compound; symmetry; system; functional; remark; result
rhombohedral In5N2PAs2; No. 160; (0001)-plane biaxial strain: +1.6%; DFT (PBEsol); without LO-TO splitting; highest zone-center phonon 506 cm-1
tetragonal Zn2AuLaGe; No. 107; -; AM05; -; density of states within about 0.2 eV of the Fermi level 0.407 states/eV per atom
NbPSe; Immm; -; optB88-vdW; -; lowest optical phonon at the zone centre (negative if imaginary) 136.3 cm⁻¹
hexagonal Ti3C2Ta; No. 194; -; DFT (r2SCAN); -; density of states within about 0.4 eV of the Fermi level 0.577 states/eV per atom
TiAl3-type Pd3V; -; [100]–[001] shear strain: +3%; DFT (PBEsol); -; magnetic moment 0.08 μB/atom
KSnAs; P3m1; -; DFT (PBEsol); -; formation energy -0.38 eV/atom
hexagonal CaBaSbH; No. 187; -; DFT (r2SCAN); -; highest zone-centre vibration of the computed cell 789.5 cm⁻¹
monoclinic Rb4HCl2Br; No. 10; under uniaxial strain of +1% in the [100] direction, other dimensions fixed; GW (G0W0 from HSE06); -; calculated smallest direct gap 6.500 eV
B11 TiAg; P4/nmm; +0.8% uniaxial strain along [110]; EAM (force field); without LO-TO splitting; highest zone-center phonon 258 cm-1
cubic InCa3O; No. 221; -; DFT (PBEsol); -; formation energy -1.47 eV/atom
tetragonal Mg4CdS4Se; No. 119; -4.5% equibiaxial strain in (110), other strain components zero; DFT (r2SCAN); -; calculated band gap 3.46 eV
monoclinic ZnCu2SiS2Te2; No. 5; -; SCAN+rVV10; -; calculated band gap 1.07 eV